Task: estimate the HSE06 hybrid DFT result for cubic InNaRb2F6 [Fm-3m].
Answer: calculated band gap Eg 7.78 eV